Q: What does DFT-PBEsol give for FeMnNi2 (No. 47)?
A: The lattice parameter a is 2.483 angstrom, the b lattice parameter is 3.542 angstrom, the cell parameter along the c axis is 4.960 angstrom, the mass density is 8.685 g/cc, the average nearest-neighbor distance is 2.466 angstrom and the shortest Mn–neighbor distance in the first coordination shell is 2.480 angstrom.

Q: What does GW (G0W0@PBE) give for Li4SrTe2Br2 (P4/mmm)?
A: The calculated Eg^dir is 3.972 eV.

Q: What does SevenNet-l3i5 (machine-learned potential) give for TaWMoAl (F-43m) (remark: without LO-TO splitting)?
A: The highest-frequency Γ mode without LO–TO splitting is 285 1/cm.

Q: What does PET-OMat-S (machine-learned potential) give for Ga2CS (P3m1)?
A: The bulk modulus B0 is 76 GPa.